Simulation summary

## monoclinic Al1 Ga1 O3 (Cm), V_{Al}× defect (site 3 of 3), 30-atom cell, μi = μi(pure element)
HSE06 hybrid DFT results
energy of formation: 12.69 eV

## Fe6CoPtNi4 (Cm), neutral Fe vacancy (site 6 of 6), 36-atom cell, from the pure elements
HSE06 hybrid DFT results
remark: doubtful: it includes the strain energy of another functional's geometry
energy of formation: 1.17 eV

## tetragonal Ni2 Ta3 (I4/mmm), V_{Ta}× defect (13-fold site), 25-atom simulation cell, Ta-rich chemical potentials
PET-OMat-S (machine-learned potential) results
energy of formation: 3.25 eV

## rhombohedral Nb1 S6 Sn2 (R-3), Sn_{Nb}× defect, 36-atom cell, μi = μi(pure element)
rVV10 results
energy of formation: 1.88 eV

## monoclinic As1 Br2 I1 Zn3 (Pm), V_{Zn}× defect (next to 1 As and 3 Br), 28-atom cell, μi = μi(pure element)
SevenNet-l3i5 (machine-learned potential) results
energy of formation: 1.43 eV

## monoclinic C3 Mo5 W1 (Cm), V_{Mo}× defect (site 4 of 5), 36-atom cell, μi = μi(pure element)
r2SCAN+SOC results
remark: doubtful: it includes the strain energy of another functional's geometry
energy of formation: 2.41 eV

## hexagonal C2 Pt1 Ti3 (P6_3/mmc), V_{Pt}× defect, 48-atom cell, μi = μi(pure element)
HSE06 hybrid DFT results
remark: doubtful: it includes the strain energy of another functional's geometry
energy of formation: 2.73 eV

## monoclinic Ge6 Se5 Te1 (Cm), He_{i}× defect, 36-atom cell, μi = μi(pure element)
BLYP results
remark: doubtful: it includes the strain energy of another functional's geometry
energy of formation: 1.50 eV

## monoclinic As1 S1 Sn4 Te2 (P2/m), V_{Sn}× defect (next to 1 As, 2 S and 3 Te), 32-atom cell, μi = μi(pure element)
DFT (PBEsol) results
energy of formation: 0.85 eV

## trigonal Br1 H2 I3 Y2 (P3m1), Li_{i}× defect, 32-atom cell, μi = μi(pure element)
DFT-LDA results
remark: doubtful: it includes the strain energy of another functional's geometry
energy of formation: 0.31 eV

## orthorhombic Al12 Nb2 Ti1 W1 (Cmm2), V_{Nb}× defect (site 1 of 2), 48-atom cell, μi = μi(pure element)
r2SCAN+rVV10 results
energy of formation: 2.86 eV

## tetragonal Au2 Rh1 Y1 (P4/mmm), V_{Au}× defect, 32-atom cell, μi = μi(pure element)
r2SCAN-L results
remark: doubtful: it includes the strain energy of another functional's geometry
energy of formation: 1.04 eV

## trigonal Ge1 S7 Sb4 (P-3m1), V_{S}× defect (site 3 of 4), 36-atom cell, μi = μi(pure element)
PET-OMat-S (machine-learned potential) results
remark: doubtful: it includes the strain energy of another functional's geometry
energy of formation: 1.13 eV

## cubic O4 Si1 Ti1 (F-43m), Si_{Ti}× defect, 24-atom cell, μi = μi(pure element)
DFT (PBEsol) results
energy of formation: 1.07 eV

## La3Au3Zn8 (P-1), neutral Au interstitial, 28-atom cell, from the pure elements
PET-MAD-S 1.6 (machine-learned potential) results
energy of formation: 0.76 eV

## trigonal Ca3 Ga3 Ge1 Pd2 (P31m), Ge_{Ga}× defect, 27-atom cell, μi = μi(pure element)
r2SCAN meta-GGA results
energy of formation: 0.19 eV